First-principles data

1. TaTi3Si4 (Pmmm), As at the Si position (site 2 of 2), doped with 6.25% arsenic: SCAN density of states within about 0.4 eV of the Fermi energy 0.536 states/eV per atom